Calculated properties

Formula; Space group; System; Method; Result
tetragonal Bi2RuAlO6; P4/mmm; -; DFT-PBE; "density of states N(E) averaged over approximately EF ± 0.2 eV 0.319 states/eV per atom; largest atomic spin magnetic moment 0.801 μB"
monoclinic K2PbSiTe4; C2/m; ε_biax = -0.75% in the (001) plane; DFT-PBE; "density of states N(E) averaged over approximately EF ± 0.2 eV 0.507 states/eV per atom; E_strain 0.597 meV/atom; average in-plane stress (tensile positive) -0.344 GPa"
L12 Pt3Ga; Pm-3m; at the lattice parameters of Pt3Al; DFT-PBEsol; "density of states N(E) averaged over approximately EF ± 0.2 eV 0.608 states/eV per atom; average band velocity magnitude at EF 3.609 10⁵ m/s"
hexagonal SbNbP2Cl2; P-6m2; under 1 GPa pressure; PBE+D3(BJ); density of states N(E) averaged over approximately EF ± 0.2 eV 0.501 states/eV per atom